Calculations on GeSc2Te4 (I-4m2) with r²SCAN+rVV10 yield an electron effective mass of 0.44 electron masses.
With rMS-RPBEl, we obtain for VNi5Cu2 (I4/mmm) a computed band gap of 0.00 eV.
With rVV10, we obtain for YPdAl5 (P4/mmm) (under uniaxial strain of -1% in the [100] direction) a density of states within about 0.2 eV of the Fermi level of 0.323 states/eV per atom, an energy relative to the unstrained cell of 0.928 meV/atom and a uniaxial stress, positive in tension of -1.591 GPa.
With DFT (r2SCAN), we obtain for Mn2Co5Pt (P4mm) (remark: doubtful: it relaxed to a cell whose proportions differ from the given one's by over 8%) a magnetic moment of 2.14 μB per atom.